Calculations on a (110) film of PdIn (about 14 Å thick, with Al for the outermost In) with PBEsol yield a density of electronic states g(E) within roughly 0.2 eV on either side of the Fermi level of 0.386 states/eV per atom.
With rev-vdW-DF2, we obtain for TaWN2 [P-6m2] a density of electronic states g(E) within roughly 0.2 eV on either side of the Fermi level of 0.429 states/eV per atom and an average Fermi velocity of 5.345 10⁵ m/s.